compound, symmetry, case, functional, remark, isotropic component of the ¹⁷⁷Hf hyperfine tensor [MHz], ¹⁷⁷Hf dipolar HFC A_dip (A∥ = A_iso + 2A_dip) [MHz]
polar orthorhombic hafnium dioxide, "Pca21, No. 29", "Y incorporated on the Hf sublattice (Y_Hf), charge +1, spin 1, about C1 symmetry, nucleus: Hf with 7 O at 2.05 to 2.21 Å, 4.2 Å from the atom with the most spin", PBEsol on HSE06 geometries, "a lower, rearranged state exists; the defect's images may have set the spin's place; the electron may be partly the host's own; the isotropic part lacks core polarization", -8.35, 0.24